Simulation summary

compound	system	method	remark	log₁₀ of uptake rate on TiN(100) over SiO₂ (lower limit, 250 °C)	log₁₀ of uptake rate on TiN(100) over SiO₂ (lower limit, 350 °C)	upper bound on log10(r_TiN(100)/r_SiO₂) at 250 °C	upper bound on log10(r_TiN(100)/r_SiO₂) at 350 °C
bare TiN(100) against amorphous SiO₂ terminated by 4.1 OH per nm²	initial uptake of tricarbonyl(trimethylenemethane)ruthenium after the inhibitor trichloro(propyl)silane (100 Pa; a full layer wherever it stays), 10 Pa precursor partial pressure	transition-state theory on optB88-vdW//r2SCAN+rVV10 (no better than guessing on published processes)	r2SCAN+rVV10 missed its lab check on sticking probabilities; first steps on ideal surfaces, not a film's selectivity; one patch of a glass that a learned potential made; the limits are for a further step that takes 1 s or no time; the reference surface relaxed to a lower form; the slab has a lower form; this approach missed its lab check on selectivity; uptake on TiN(100) is rough	-7.0	-7.8	-2.6	-0.2